First-principles data

crystal & symmetry & system & functional & remark & γ_surf [J m⁻²] & measured \\
\hline
SnCs2Br2I4(110) & Imm2 & 13.7 Å film & GGA-PBE & - & 0.04 & - \\
hexagonal diplatinum silicide(10-10) & - & 5.6 Å film & r²SCAN+rVV10 & doubtful: it includes the strain energy of another functional's geometry & 1.98 & - \\
IrCoGeSi & P21 & (001) surface, 9.6 Å film & SevenNet-l3i5 (machine-learned potential) & - & 1.33 & - \\
Mg3SSe2(100) & I-4m2 & 6.2 Å film & r²SCAN & doubtful: it includes the strain energy of another functional's geometry & 0.61 & - \\
hcp copper(0001) & P63/mmc & 10.3 Å film & EAM (force field) & - & 1.51 & Cu (Fm-3m): mean surface energy 1.67 J/m² \\
β-gallium(III) selenide(010) & - & 18.0 Å film & GGA-PBE & - & 0.30 & - \\
zinc silicon nitride(11-20) & P3m1 & 7.7 Å film & GGA-PBE & - & 0.95 & - \\
B2 nickel monoaluminide(110) & Pm-3m & 6.1 Å film & SevenNet-l3i5 (machine-learned potential) & - & 1.52 & - \\
GeSc2SeTe3(010) & Imm2 & 8.7 Å film & r²SCAN & doubtful: it includes the strain energy of another functional's geometry & 0.34 & - \\
rock-salt scandium monosulfide(110) & - & 3.6 Å film & BLYP & - & 0.78 & - \\
scandia(100) & C2/m & 16.9 Å film & MACE-MPA-0 (machine-learned potential) & - & 1.04 & - \\
CaF2-type cobalt disilicide(111) & - & 15.5 Å film & GGA-PBEsol & doubtful: it includes the strain energy of another functional's geometry & 1.73 & - \\